Relaxed structures from a DFT study of K on Hf's site in HfZrO4 (P21)

They can include metastable forms and reference structures, such as a clean host or a free molecule. Learned potentials proposed many of the starting structures, and made any amorphous part.

A periodic cell (Hf15KO64Zr16, atomic moments summing to 0.9 μB), relaxed in r2SCAN with forces of up to 0.35 eV/Å left:
96
Lattice="-0.0046 0 10.5321 10.0993 0 5.2652 -0.0023 10.1551 5.266" pbc="T T T"
O 2.248 0.857 2.056
Zr 1.15 2.508 2.463
Zr 3.836 0.054 2.819
O 2.879 3.248 3.361
O 0.188 1.262 3.908
O 5.229 1.273 3.878
O 0.211 6.296 3.875
O 0.181 3.795 4.077
O 2.916 5.684 4.516
O 7.862 0.743 4.576
O 2.852 0.772 4.66
Hf 3.853 2.567 5.101
Hf 1.134 5.086 5.364
Hf 1.149 0.037 5.455
O 7.264 3.249 5.974
O 2.229 3.375 6.025
O 2.229 7.307 6.208
O 4.827 1.257 6.46
O 4.87 6.289 6.459
O 9.718 1.376 6.637
O 4.899 3.773 6.692
O 2.251 6.066 7.055
O 7.115 0.631 7.205
O 7.199 5.783 7.204
O 2.114 0.708 7.268
Zr 6.282 2.504 7.702
Zr 6.179 7.643 7.724
Zr 1.156 2.569 7.76
Zr 0.979 7.698 7.906
Zr 8.912 0.043 8.032
Zr 3.978 5.056 8.089
Zr 8.906 5.076 8.057
O 7.944 3.243 8.601
O 2.873 3.356 8.637
O 7.799 8.329 8.635
O 2.764 8.417 8.633
O 0.038 1.373 9.019
O 5.259 1.246 9.131
O 5.237 6.347 9.132
O 0.138 6.356 9.182
O 0.212 3.848 9.336
O 5.272 3.837 9.327
O 5.175 8.873 9.311
O 0.116 8.928 9.391
O 3.274 0.87 9.718
O 2.799 5.86 9.734
O 7.843 0.765 9.813
O 7.923 5.804 9.84
Hf 3.827 7.618 10.343
Hf 8.916 2.528 10.37
Hf 3.911 2.677 10.426
Hf 8.923 7.619 10.37
Hf 6.175 0.016 10.698
Hf 1.15 5.111 10.732
Hf 6.261 5.099 10.727
Hf 6.2 10.141 10.666
O 7.266 3.296 11.246
O 7.227 8.341 11.215
O 2.234 3.355 11.253
O 2.209 8.406 11.31
O 4.881 1.32 11.737
O 9.896 1.287 11.713
O 4.833 6.342 11.699
O 9.883 6.305 11.776
O 9.932 3.819 11.939
O 4.847 8.841 11.885
O 4.916 3.823 11.951
O 9.839 8.805 12.001
O 7.176 0.68 12.444
O 2.163 5.846 12.426
O 7.194 5.787 12.464
Zr 6.245 2.529 13.025
Zr 6.258 7.636 12.958
Zr 1.103 7.667 13.007
Zr 3.868 10.106 13.211
Zr 3.827 5.045 13.301
Zr 8.89 5.064 13.338
O 7.924 3.276 13.891
O 7.929 8.282 13.889
O 2.79 8.361 14.077
O 5.252 6.331 14.372
O 0.016 8.757 14.438
O 5.267 8.874 14.513
O 5.246 3.799 14.604
O 7.891 5.805 15.122
Hf 4.013 7.498 15.519
Hf 8.973 2.494 15.635
Hf 8.84 7.639 15.665
K 1.354 10.049 15.856
Hf 6.255 5.018 15.97
O 7.15 8.349 16.492
O 9.873 6.39 17.028
O 4.714 8.878 17.118
O 9.942 3.868 17.182
O 9.85 8.909 17.156
Zr 8.899 10.154 18.614

A periodic cell (Hf15KO64Zr16, charge +2, atomic moments summing to 0.9 μB), relaxed in r2SCAN with forces of up to 0.39 eV/Å left:
96
Lattice="-0.0046 0 10.5321 10.0993 0 5.2652 -0.0023 10.1551 5.266" pbc="T T T"
O 2.174 0.764 2.309
Zr 1.093 2.581 2.521
O 2.865 3.248 3.365
O 0.127 1.29 3.94
O 5.225 1.265 3.886
O 0.218 6.325 3.891
O 0.169 3.821 4.08
O 2.926 5.688 4.512
O 2.789 0.786 4.563
O 7.885 0.762 4.562
Hf 3.868 2.608 5.108
Hf 1.145 5.113 5.379
Hf 1.028 0.077 5.477
O 7.255 3.229 5.978
O 2.234 3.406 6.029
O 2.263 7.309 6.221
O 4.764 1.188 6.42
O 4.889 6.264 6.454
O 9.758 1.393 6.642
O 4.898 3.744 6.689
O 2.268 6.068 7.066
O 7.114 0.659 7.184
O 2.059 0.8 7.194
O 7.207 5.777 7.192
Zr 6.295 2.494 7.674
Zr 6.235 7.611 7.721
Zr 1.141 2.626 7.754
Zr 1.007 7.713 7.901
Zr 8.919 0.046 8.004
Zr 3.979 5.044 8.082
Zr 8.897 5.107 8.074
Zr 3.956 10.135 8.085
O 7.917 3.279 8.598
O 7.86 8.317 8.616
O 2.849 3.372 8.675
O 2.802 8.379 8.685
O 0.071 1.394 9.024
O 5.243 6.346 9.129
O 5.151 1.245 9.239
O 0.164 6.372 9.192
O 5.276 3.841 9.323
O 0.196 3.867 9.339
O 5.226 8.864 9.281
O 3.695 0.913 9.392
O 0.134 8.938 9.395
O 7.741 0.82 9.764
O 2.818 5.838 9.764
O 7.934 5.827 9.852
Hf 3.876 7.573 10.312
Hf 8.866 2.562 10.364
Hf 3.918 2.743 10.448
Hf 8.977 7.662 10.387
K 1.549 0.03 10.559
Hf 1.148 5.101 10.733
Hf 6.28 5.104 10.724
Hf 6.235 10.145 10.659
O 7.297 8.375 11.228
O 2.191 3.268 11.273
O 7.224 3.285 11.255
O 2.388 8.591 11.474
O 4.763 1.275 11.742
O 9.795 1.301 11.729
O 4.851 6.317 11.709
O 9.902 6.34 11.793
O 4.944 8.78 11.795
O 4.896 3.809 11.95
O 9.916 3.845 11.923
O 9.922 8.86 11.984
O 2.174 5.868 12.411
O 7.122 0.649 12.454
O 7.211 5.78 12.463
Zr 3.659 9.811 12.934
Zr 6.25 2.526 13.032
Zr 6.307 7.622 12.965
Zr 1.069 7.651 13.036
Zr 3.834 5.053 13.306
Zr 8.903 5.083 13.343
Zr 8.906 0.019 13.371
O 7.912 3.283 13.895
O 7.97 8.296 13.879
O 2.742 8.341 14.134
O 5.278 6.315 14.371
O 5.247 8.867 14.446
O 0.073 8.828 14.466
O 5.242 3.793 14.602
O 7.903 5.816 15.121
Hf 4.044 7.475 15.519
Hf 8.989 2.502 15.634
Hf 8.858 7.625 15.655
Hf 6.269 5.011 15.957
Hf 6.17 10.125 15.979
O 7.16 8.338 16.47
O 9.888 6.402 17.034
O 4.726 8.839 17.108
O 9.925 3.892 17.196
O 9.885 8.915 17.153

A periodic cell (Hf31KO128Zr32, charge -3), relaxed in r2SCAN:
192
Lattice="10.1016 -10.1551 -0.0009 -10.1016 -10.1551 0.0009 -10.097 0 -10.5312" pbc="T T T"
Hf -13.962 -15.246 -10.363
Hf -8.924 -15.209 -10.362
K -18.963 -10.178 -10.43
Hf -3.873 -10.171 -10.361
Hf -13.973 -10.128 -10.385
Hf -8.92 -10.144 -10.367
Hf -13.971 -5.058 -10.356
Hf -8.908 -5.08 -10.353
O -7.905 -6.932 -9.857
O -7.863 -16.968 -9.826
O -12.954 -11.954 -9.836
O -2.89 -11.989 -9.849
O -7.906 -11.945 -9.837
O -12.937 -6.866 -9.844
O -2.843 -6.883 -9.832
O -7.874 -2.237 -9.763
O -10.291 -13.921 -9.333
O -5.248 -13.95 -9.341
O -10.279 -8.881 -9.335
O -5.252 -8.883 -9.337
O -15.29 -8.844 -9.345
O -10.316 -3.867 -9.34
O -5.236 -3.824 -9.329
O -15.349 -11.41 -9.157
O -5.196 -16.467 -9.102
O -10.255 -16.427 -9.144
O -0.314 -11.555 -9.055
O -10.285 -11.404 -9.142
O -5.256 -11.422 -9.126
O -0.386 -8.747 -9.139
O -10.284 -6.371 -9.134
O -5.221 -6.359 -9.129
O -12.987 -14.521 -8.61
O -7.933 -14.486 -8.606
O -2.893 -14.527 -8.601
O -7.941 -9.461 -8.603
O -2.953 -9.512 -8.577
O -12.976 -9.439 -8.62
O -8.007 -4.561 -8.527
O -7.809 -19.412 -8.448
Zr -8.923 -17.762 -8.079
Zr -13.978 -12.674 -8.08
Zr -8.915 -12.664 -8.069
Zr -3.862 -12.673 -8.068
Zr -13.965 -7.598 -8.072
Zr -8.902 -7.598 -8.074
Zr -3.84 -7.63 -8.07
Zr -8.938 -2.556 -8.094
Zr -1.14 -10.137 -7.761
Zr -11.274 -15.216 -7.739
Zr -6.239 -15.216 -7.723
Zr -16.332 -10.125 -7.733
Zr -11.28 -10.136 -7.748
Zr -6.222 -10.135 -7.732
Zr -11.274 -5.074 -7.747
Zr -6.231 -5.091 -7.734
O -12.255 -11.985 -7.204
O -7.207 -11.971 -7.183
O -2.199 -11.996 -7.151
O -7.172 -6.953 -7.198
O -12.242 -6.916 -7.202
O -2.151 -6.894 -7.194
O -7.223 -1.801 -7.176
O -7.22 -16.993 -7.136
O -4.871 -13.95 -6.666
O -9.915 -13.948 -6.67
O -14.955 -8.866 -6.665
O -9.914 -8.879 -6.7
O -4.861 -8.875 -6.659
O -9.93 -3.814 -6.659
O -4.87 -3.799 -6.68
O 0.235 -8.877 -6.607
O -9.915 -16.48 -6.455
O -4.837 -16.489 -6.459
O -14.932 -11.424 -6.472
O -9.897 -11.412 -6.498
O -4.857 -11.407 -6.47
O 0.188 -11.41 -6.456
O -9.893 -6.345 -6.468
O -4.844 -6.34 -6.466
O -7.255 -14.463 -5.951
O -2.197 -14.504 -5.968
O -12.302 -9.415 -5.976
O -7.237 -9.411 -5.964
O -2.191 -9.392 -5.98
O -7.248 -4.332 -5.965
O -2.201 -4.321 -5.969
O 2.903 -9.426 -5.882
Hf -11.274 -12.675 -5.451
Hf -1.171 -12.684 -5.45
Hf -6.231 -2.52 -5.461
Hf -6.224 -17.761 -5.435
Hf -6.22 -12.672 -5.429
Hf -11.265 -7.613 -5.445
Hf -6.213 -7.609 -5.432
Hf -1.155 -7.615 -5.442
Hf -8.923 -15.219 -5.087
Hf -3.869 -15.225 -5.096
Hf -13.984 -10.141 -5.1
Hf -8.922 -10.147 -5.112
Hf -3.856 -10.149 -5.104
Hf 1.183 -10.143 -5.101
Hf -8.929 -5.068 -5.098
Hf -3.875 -5.061 -5.105
O -2.838 -17.029 -4.572
O 2.198 -11.962 -4.566
O -7.901 -11.946 -4.56
O -2.834 -11.943 -4.558
O -7.895 -6.863 -4.589
O -2.83 -6.855 -4.582
O 2.207 -6.863 -4.553
O -2.854 -1.792 -4.577
O -5.245 -13.957 -4.069
O -0.2 -13.954 -4.068
O -10.281 -8.881 -4.137
O -5.228 -8.871 -4.062
O 4.859 -8.868 -4.057
O -5.256 -3.796 -4.085
O -0.203 -3.792 -4.062
O -0.191 -8.869 -4.05
O -5.218 -16.498 -3.864
O -0.18 -16.496 -3.861
O -10.308 -11.407 -3.945
O -5.21 -11.427 -3.89
O -0.177 -11.413 -3.863
O 4.857 -11.407 -3.878
O -5.228 -6.329 -3.873
O -0.173 -6.334 -3.858
O -2.902 -19.591 -3.358
O 2.151 -14.513 -3.353
O -7.952 -9.448 -3.355
O -2.858 -9.434 -3.37
O -7.947 -14.533 -3.33
O -2.887 -14.516 -3.349
O 2.142 -9.453 -3.322
O -2.899 -4.377 -3.342
Zr -3.856 -17.758 -2.792
Zr -8.948 -12.653 -2.79
Zr -3.868 -12.673 -2.805
Zr 1.18 -12.677 -2.806
Zr -8.919 -7.611 -2.799
Zr -3.844 -7.582 -2.815
Zr 1.184 -7.602 -2.793
Zr -3.891 -2.524 -2.807
Zr -6.236 -15.234 -2.476
Zr -1.183 -15.222 -2.457
Zr -11.287 -10.167 -2.488
Zr -1.172 -10.136 -2.468
Zr 3.865 -10.134 -2.473
Zr -1.175 -5.065 -2.457
Zr -6.237 -5.046 -2.476
Zr -6.205 -10.112 -2.445
O -2.194 -17.006 -1.907
O -7.219 -11.972 -1.899
O -2.149 -11.982 -1.932
O 2.885 -11.981 -1.933
O -2.13 -6.92 -1.929
O 2.915 -6.942 -1.945
O -7.219 -6.83 -1.941
O -2.276 -1.817 -1.897
O -10.107 -8.761 -1.571
O -4.855 -13.968 -1.416
O 0.174 -13.942 -1.407
O -4.667 -8.856 -1.414
O 0.202 -8.881 -1.4
O 5.233 -8.878 -1.408
O 0.211 -3.853 -1.39
O -4.872 -3.784 -1.405
O 0.043 -1.39 -1.399
O -4.853 -16.5 -1.199
O 0.203 -16.468 -1.191
O -4.832 -11.407 -1.229
O 0.205 -11.413 -1.204
O 5.206 -11.404 -1.203
O 0.209 -6.358 -1.193
O -4.841 -6.305 -1.215
O -6.989 -9.251 -0.848
O -2.202 -14.471 -0.694
O 2.846 -14.459 -0.711
O -2.138 -9.45 -0.679
O 2.861 -9.425 -0.696
O 7.876 -9.421 -0.686
O 2.904 -4.438 -0.696
O -2.198 -4.348 -0.707
Hf -1.148 -17.802 -0.164
Hf -6.219 -12.73 -0.191
Hf -1.176 -12.673 -0.176
Hf 3.872 -12.681 -0.17
Hf -6.207 -7.578 -0.189
Hf -1.162 -7.618 -0.164
Hf 3.887 -7.619 -0.177
Hf -1.16 -2.526 -0.169

A periodic cell (Hf31KO128Zr32, charge -1), relaxed in r2SCAN with forces of up to 0.11 eV/Å left:
192
Lattice="10.1016 -10.1551 -0.0009 -10.1016 -10.1551 0.0009 -10.097 0 -10.5312" pbc="T T T"
Hf -13.954 -15.265 -10.365
Hf -8.939 -15.185 -10.353
Hf -3.871 -10.163 -10.367
Hf -8.924 -10.137 -10.36
Hf -8.908 -5.083 -10.355
Hf -13.936 -5.026 -10.357
Hf -13.991 -10.209 -10.34
O -7.916 -6.933 -9.857
O -7.877 -16.965 -9.819
O -12.952 -11.961 -9.83
O -2.867 -11.97 -9.85
O -7.903 -11.942 -9.825
O -2.835 -6.887 -9.83
O -12.951 -6.848 -9.833
O -7.817 -2.189 -9.753
O -15.282 -8.819 -9.35
O -10.293 -13.917 -9.317
O -5.234 -13.943 -9.337
O -10.311 -8.879 -9.346
O -5.252 -8.886 -9.341
O -10.302 -3.839 -9.342
O -5.219 -3.834 -9.322
O -0.322 -8.762 -9.182
O -10.251 -16.426 -9.139
O -5.21 -16.444 -9.105
O -0.24 -11.501 -9.107
O -15.339 -11.418 -9.143
O -10.286 -11.403 -9.134
O -5.252 -11.417 -9.129
O -10.294 -6.358 -9.142
O -5.224 -6.363 -9.128
O -12.983 -14.529 -8.606
O -7.93 -14.475 -8.606
O -2.88 -14.515 -8.606
O -12.985 -9.457 -8.617
O -7.955 -9.456 -8.597
O -2.927 -9.495 -8.592
O -7.769 -19.388 -8.498
O -7.998 -4.548 -8.54
Zr -8.928 -17.767 -8.069
Zr -13.97 -12.698 -8.053
Zr -8.917 -12.66 -8.064
Zr -3.842 -12.662 -8.082
Zr -13.954 -7.604 -8.059
Zr -8.91 -7.587 -8.082
Zr -3.841 -7.63 -8.075
Zr -8.915 -2.533 -8.114
Zr -1.11 -10.137 -7.801
Zr -11.276 -15.217 -7.733
Zr -6.249 -15.199 -7.707
Zr -16.335 -10.128 -7.71
Zr -11.283 -10.132 -7.743
Zr -6.228 -10.133 -7.74
Zr -11.259 -5.055 -7.746
Zr -6.235 -5.097 -7.733
O -12.241 -11.99 -7.205
O -2.17 -11.986 -7.175
O -7.182 -6.95 -7.196
O -12.24 -6.91 -7.209
O -2.155 -6.891 -7.181
O -7.213 -1.789 -7.158
O -7.223 -16.974 -7.134
O -7.219 -11.963 -7.146
O -9.917 -13.947 -6.66
O -4.863 -13.948 -6.671
O -14.956 -8.866 -6.661
O -9.918 -8.87 -6.697
O -4.866 -8.882 -6.68
O -9.911 -3.802 -6.666
O -4.868 -3.808 -6.67
O 0.234 -8.87 -6.619
O -9.913 -16.481 -6.458
O -4.839 -16.486 -6.467
O -14.919 -11.431 -6.461
O -9.877 -11.409 -6.476
O -4.84 -11.412 -6.497
O 0.204 -11.397 -6.473
O -9.89 -6.335 -6.474
O -4.847 -6.346 -6.458
O -2.189 -14.497 -5.971
O -7.271 -14.432 -5.952
O -12.303 -9.411 -5.981
O -2.174 -9.383 -5.989
O -7.242 -4.33 -5.961
O -2.207 -4.325 -5.961
O -7.251 -9.398 -5.945
O 2.891 -9.412 -5.895
Hf -11.284 -12.677 -5.453
Hf -6.179 -12.7 -5.469
Hf -1.146 -12.676 -5.464
Hf -11.278 -7.595 -5.452
Hf -1.148 -7.614 -5.455
Hf -6.22 -17.759 -5.43
Hf -6.221 -7.615 -5.438
Hf -6.226 -2.522 -5.449
Hf -3.816 -10.154 -5.153
Hf -8.929 -15.233 -5.085
Hf -3.858 -15.238 -5.1
Hf -13.98 -10.143 -5.089
Hf -8.964 -10.098 -5.125
Hf 1.182 -10.144 -5.099
Hf -3.888 -5.054 -5.107
Hf -8.931 -5.049 -5.11
O -2.849 -17.037 -4.577
O 2.204 -11.955 -4.557
O -2.784 -11.928 -4.554
O -2.856 -6.882 -4.563
O -7.891 -6.85 -4.573
O -2.846 -1.793 -4.57
O 2.204 -6.858 -4.547
O -7.7 -11.739 -4.395
O -5.237 -13.982 -4.074
O -0.188 -13.934 -4.064
O -10.301 -8.856 -4.134
O -5.242 -8.928 -4.103
O -0.208 -8.87 -4.052
O 4.853 -8.879 -4.058
O -5.26 -3.811 -4.074
O -0.203 -3.787 -4.059
O -5.113 -11.507 -3.969
O -10.27 -11.407 -3.955
O -5.218 -16.512 -3.864
O -0.201 -16.464 -3.879
O -0.165 -11.398 -3.861
O 4.864 -11.418 -3.869
O -5.236 -6.357 -3.862
O -0.187 -6.334 -3.864
O -2.897 -19.594 -3.355
O -2.871 -14.531 -3.354
O -2.909 -9.43 -3.353
O -7.943 -14.5 -3.349
O 2.146 -14.526 -3.335
O 2.133 -9.45 -3.319
O -8.017 -9.388 -3.285
O -2.902 -4.384 -3.346
Zr -3.84 -7.599 -2.879
Zr -3.853 -17.765 -2.786
Zr -9.008 -12.684 -2.787
Zr -3.807 -12.718 -2.789
Zr 1.183 -12.666 -2.804
Zr -6.396 -10.464 -2.833
Zr 1.174 -7.608 -2.788
Zr -8.947 -7.53 -2.803
Zr -3.88 -2.526 -2.797
Zr -6.238 -15.246 -2.484
Zr -11.28 -10.147 -2.479
Zr -1.18 -10.138 -2.479
Zr 3.863 -10.143 -2.474
Zr -6.248 -5.059 -2.47
Zr -1.19 -5.067 -2.456
Zr -1.176 -15.21 -2.447
O -2.188 -16.996 -1.908
O -2.124 -11.981 -1.925
O 2.886 -11.989 -1.92
O -7.219 -6.875 -1.869
O -2.168 -6.908 -1.938
O 2.897 -6.938 -1.942
O -2.241 -1.815 -1.907
O -7.271 -12.025 -1.848
O -10.085 -8.737 -1.568
O -4.846 -14.004 -1.423
O 0.187 -13.926 -1.386
O -10.018 -11.507 -1.386
O 0.147 -8.882 -1.398
O 5.226 -8.889 -1.409
O -4.872 -3.802 -1.407
O 0.207 -3.842 -1.39
O -4.827 -11.457 -1.29
O -4.98 -8.961 -1.342
O -4.857 -16.518 -1.198
O 0.204 -16.446 -1.192
O 0.196 -11.395 -1.198
O 5.217 -11.416 -1.199
O 0.186 -6.354 -1.197
O -4.815 -6.334 -1.2
O -6.394 -9.317 -1.022
O -2.203 -14.455 -0.696
O 2.864 -14.489 -0.693
O -2.295 -9.374 -0.74
O 2.844 -9.419 -0.702
O 7.883 -9.412 -0.7
O 2.905 -4.444 -0.696
O -2.186 -4.326 -0.71
Hf -1.138 -17.804 -0.162
Hf -6.18 -12.766 -0.18
Hf -1.159 -12.674 -0.163
Hf 3.876 -12.684 -0.164
Hf -1.19 -7.605 -0.169
Hf 3.881 -7.621 -0.178
Hf -1.131 -2.49 -0.167
K -8.61 -10.095 -0.066
Hf -6.17 -7.413 -0.072

A periodic cell (Hf31KO128Zr32, charge +1), relaxed in r2SCAN:
192
Lattice="10.1016 -10.1551 -0.0009 -10.1016 -10.1551 0.0009 -10.097 0 -10.5312" pbc="T T T"
Hf -13.912 -15.311 -10.361
Hf -8.951 -15.179 -10.351
Hf -3.903 -10.153 -10.376
Hf -8.947 -10.131 -10.357
Hf -8.965 -5.057 -10.436
Hf -13.963 -5.017 -10.361
Hf -14.02 -10.194 -10.334
O -7.891 -16.966 -9.813
O -12.999 -11.963 -9.842
O -2.872 -11.952 -9.837
O -7.913 -11.913 -9.809
O -2.828 -6.901 -9.815
O -12.96 -6.839 -9.821
O -7.873 -6.774 -9.787
O -7.844 -2.865 -9.599
O -10.303 -13.907 -9.317
O -5.251 -13.932 -9.342
O -10.33 -8.86 -9.336
O -5.271 -8.88 -9.34
O -15.326 -8.819 -9.332
O -5.192 -3.864 -9.336
O -10.315 -3.83 -9.298
O -15.449 -11.445 -9.217
O -0.349 -8.761 -9.167
O -10.257 -16.42 -9.134
O -5.223 -16.437 -9.112
O -0.194 -11.467 -9.091
O -10.312 -11.393 -9.125
O -5.269 -11.41 -9.128
O -5.194 -6.375 -9.099
O -10.266 -6.327 -9.144
O -7.833 -4.093 -8.758
O -12.982 -14.521 -8.596
O -7.939 -14.46 -8.611
O -2.912 -14.509 -8.607
O -13.026 -9.476 -8.616
O -2.96 -9.504 -8.586
O -7.959 -9.403 -8.607
O -7.815 -19.415 -8.493
Zr -8.941 -17.765 -8.062
Zr -13.974 -12.683 -8.077
Zr -8.935 -12.653 -8.059
Zr -3.865 -12.651 -8.077
Zr -3.83 -7.653 -8.059
Zr -13.981 -7.598 -8.056
Zr -8.93 -7.585 -8.067
Zr -9.092 -2.45 -7.91
Zr -1.158 -10.102 -7.783
Zr -11.318 -5.072 -7.755
Zr -11.274 -15.209 -7.727
Zr -6.267 -15.195 -7.708
Zr -16.349 -10.099 -7.709
Zr -11.307 -10.123 -7.73
Zr -6.249 -10.127 -7.744
Zr -6.113 -5.108 -7.703
O -12.265 -11.989 -7.208
O -2.168 -12.002 -7.18
O -12.253 -6.922 -7.215
O -2.166 -6.877 -7.172
O -7.227 -6.837 -7.183
O -7.296 -1.736 -7.198
O -7.231 -16.978 -7.135
O -7.251 -11.933 -7.115
O -9.928 -13.937 -6.654
O -4.885 -13.936 -6.669
O -9.937 -8.865 -6.687
O -4.908 -8.861 -6.669
O -9.951 -3.808 -6.655
O -4.86 -3.802 -6.673
O -14.966 -8.858 -6.646
O 0.208 -8.868 -6.605
O -9.921 -16.477 -6.451
O -4.85 -16.482 -6.472
O -14.965 -11.431 -6.492
O -9.901 -11.401 -6.466
O -4.852 -11.394 -6.5
O -9.909 -6.326 -6.475
O -4.86 -6.323 -6.455
O 0.13 -11.38 -6.412
O -7.3 -4.296 -6.069
O -2.215 -14.499 -5.97
O -7.289 -14.423 -5.954
O -12.322 -9.412 -5.977
O -7.29 -9.36 -5.953
O -2.219 -9.352 -5.999
O 2.873 -9.395 -5.893
O -2.211 -4.323 -5.948
Hf -6.187 -12.702 -5.474
Hf -6.262 -2.51 -5.465
Hf -6.231 -17.752 -5.423
Hf -11.305 -12.671 -5.449
Hf -1.211 -12.69 -5.415
Hf -11.292 -7.593 -5.444
Hf -6.251 -7.604 -5.425
Hf -1.162 -7.597 -5.444
Hf -8.945 -15.221 -5.083
Hf -3.877 -15.248 -5.096
Hf -14.004 -10.143 -5.089
Hf -8.99 -10.088 -5.114
Hf -3.859 -10.119 -5.144
Hf 1.169 -10.12 -5.075
Hf -8.938 -5.06 -5.096
Hf -3.882 -5.044 -5.083
O -2.857 -17.035 -4.569
O 2.175 -11.952 -4.576
O -2.814 -11.895 -4.555
O -2.872 -6.866 -4.551
O -7.904 -6.832 -4.559
O -2.877 -1.795 -4.576
O 2.204 -6.831 -4.528
O -7.693 -11.733 -4.316
O -5.249 -13.986 -4.074
O -0.197 -13.938 -4.063
O -10.32 -8.852 -4.121
O -5.285 -8.92 -4.077
O -5.293 -3.802 -4.101
O -5.137 -11.502 -3.98
O -0.232 -8.864 -4.045
O 4.833 -8.881 -4.048
O -0.227 -3.778 -4.047
O -5.215 -16.527 -3.865
O -0.208 -16.463 -3.873
O -10.283 -11.403 -3.938
O 4.827 -11.41 -3.88
O -5.251 -6.353 -3.864
O -0.199 -6.325 -3.858
O -0.187 -11.396 -3.839
O -2.918 -19.604 -3.353
O -7.956 -14.468 -3.353
O -2.871 -14.51 -3.363
O 2.149 -14.504 -3.364
O -2.928 -9.416 -3.356
O -8.032 -9.382 -3.282
O 2.109 -9.447 -3.316
O -2.933 -4.373 -3.332
Zr -3.865 -7.592 -2.866
Zr -3.86 -17.777 -2.778
Zr -9.034 -12.677 -2.783
Zr -3.798 -12.704 -2.822
Zr 1.166 -12.658 -2.798
Zr -6.435 -10.49 -2.835
Zr 1.154 -7.612 -2.79
Zr -8.961 -7.532 -2.787
Zr -3.916 -2.507 -2.801
Zr -6.267 -15.282 -2.52
Zr -11.302 -10.149 -2.46
Zr -1.201 -10.129 -2.473
Zr 3.846 -10.126 -2.465
Zr -6.263 -5.051 -2.47
Zr -1.227 -5.068 -2.469
Zr -1.183 -15.207 -2.445
O -2.205 -16.984 -1.896
O -2.138 -11.976 -1.923
O 2.86 -11.967 -1.915
O 2.875 -6.956 -1.936
O -7.239 -6.855 -1.863
O -2.185 -6.901 -1.934
O -2.271 -1.818 -1.901
O -7.353 -11.978 -1.666
O -10.076 -8.755 -1.544
O -4.836 -14.007 -1.437
O 0.176 -13.918 -1.385
O 0.12 -8.872 -1.392
O 5.206 -8.883 -1.398
O -4.889 -3.791 -1.412
O 0.187 -3.847 -1.391
O 0.052 -1.364 -1.355
O -4.835 -11.464 -1.333
O -4.947 -8.942 -1.312
O -4.873 -16.518 -1.189
O 0.193 -16.444 -1.192
O 0.177 -11.387 -1.187
O 5.192 -11.406 -1.201
O 0.173 -6.351 -1.198
O -4.831 -6.321 -1.204
O -6.373 -9.287 -1.066
O 2.92 -4.494 -0.762
O -2.204 -14.453 -0.692
O 2.844 -14.475 -0.7
O -2.322 -9.366 -0.733
O 2.809 -9.38 -0.694
O 7.861 -9.401 -0.699
O -2.192 -4.328 -0.698
Hf -6.052 -12.844 -0.276
Hf -1.132 -17.808 -0.161
Hf -1.171 -12.665 -0.162
Hf 3.852 -12.677 -0.162
Hf -1.218 -7.605 -0.167
Hf 3.861 -7.6 -0.164
Hf -1.172 -2.499 -0.155
K -8.59 -10.141 -0.056
Hf -6.187 -7.401 -0.08
